DFT results

We ran ωB97X-D3(BJ) on the ligand redistribution GaH2F(g) + AlH3(g) → GaH3(g) + AlH2F(g) and found that its length of the reacting Ga–F bond in the first reactant is 1.76 Å, its MBO of the reacting Ga–F bond in reactant 1 is 0.95, its Hirshfeld partial charge on the Ga atom of the first reactant is 0.54 e, its d(Al–H) of the reacting bond in the second reactant is 1.59 Å, its BO_Mayer(Al–H) of the reacting bond in reactant 2 is 0.95 and its net atomic charge of Al in the second reactant from Hirshfeld analysis is 0.49 e.
We ran ωB97X-D3(BJ) on the transition state of the gas-phase ligand exchange GaF3 + SiCl(CH3)3 → GaClF2 + SiF(CH3)3 (singlet path) and found that its length of the Ga-F bond being cleaved is 1.86 Å, its breaking-bond Ga-F MBO is 0.60, its length of the Si-Cl bond being cleaved is 2.53 Å, its breaking-bond Si-Cl MBO is 0.48, its Ga-Cl distance (forming bond) is 2.22 Å and its MBO of the forming Ga–Cl bond is 0.73.
We ran ωB97X-D3(BJ) on the post-reaction complex of the ligand exchange TaF5 + Ga(CH3)3 → Ta(CH3)F4 + Ga(CH3)2F in the gas phase (spin multiplicity 1) and found that its Ga–F distance (bond formed in the reaction) is 1.98 Å and its Mayer bond order of the new Ga–F bond made by the reaction is 0.39.